C10H4F2O2S (space group Pnma) (under an applied pressure of 6 GPa) was studied in HSE06+D3, where its distance from F to its farthest first-shell neighbor equals 1.346 Å and its volumetric change equals -20.43 %.
tetrafluorogermane (space group C2/c) (+3% biaxial strain parallel to (010)) was studied in HSE06+D3, where its distance from F to its farthest first-shell neighbor equals 1.690 Å and its lattice strain Δd/d0 of the (010) planes equals -1.655 %.
RbPaF6 (space group Cmme) (under an applied pressure of 7.5 GPa) was studied in r2SCAN+D3(BJ), where its distance from F to its farthest first-shell neighbor equals 2.606 Å and its volumetric change equals -22.80 %.
C17H10FN3O2 (space group P-1) was studied in rVV10, where its distance from F to its farthest first-shell neighbor equals 1.380 Å.
KrF3 (space group P2_1/c) (under an applied pressure of 0.5 GPa) was studied in r2SCAN+D3(BJ), where its distance from F to its farthest first-shell neighbor equals 1.900 Å and its volumetric change equals -3.132 %.
C6FI2N3O6 (space group C2) (+2% uniaxial deformation along [001]) was studied in HSE06+D3, where its distance from F to its farthest first-shell neighbor equals 1.315 Å and its mean ε_trans equals -0.799 %.
Within HSE, KBe2F5 (space group C2) (-0.5% uniaxial deformation along [001]) is found to have a distance from F to its farthest first-shell neighbor of 1.574 Å and a mean ε_trans of 0.043 %.
Within HSE06+D3, AsOF (space group Cc) (at 2 GPa) is found to have a distance from F to its farthest first-shell neighbor of 1.787 Å and a volumetric change of -12.06 %.
Within r2SCAN+D3(BJ), ZnAs2F12 (space group P-1) (under an applied pressure of 3 GPa) is found to have a distance from F to its farthest first-shell neighbor of 2.016 Å and a volumetric change of -7.305 %.
CCl3F3Ge (space group C2/m) (+3% uniaxial deformation along [100]) was studied in HSE06+D3, where its distance from F to its farthest first-shell neighbor equals 1.345 Å.
Within HSE06+D3, C18H10F6 (space group P-1) (at 6 GPa) is found to have a distance from F to its farthest first-shell neighbor of 1.343 Å and a volumetric change of -20.68 %.
C7H5F2NO (space group P2_1) (under an applied pressure of 2 GPa) was studied in r2SCAN+D3(BJ), where its distance from F to its farthest first-shell neighbor equals 1.344 Å and its volumetric change equals -10.22 %.